Calculated properties

DFT (r2SCAN) run on Pt8Pd2V (C2/m) finished: ⟨q_Bader⟩(V) = 1.48 e, ⟨q_Bader⟩(Pd) = 0.11 e, ⟨q_Bader⟩(Pt) = -0.21 e
r2SCAN+rVV10 run on Pb5BaTe6 (C2/m) finished: ⟨q_Bader⟩(Ba) = 1.37 e, ⟨q_Bader⟩(Pb) = 0.78 e, ⟨q_Bader⟩(Te) = -0.88 e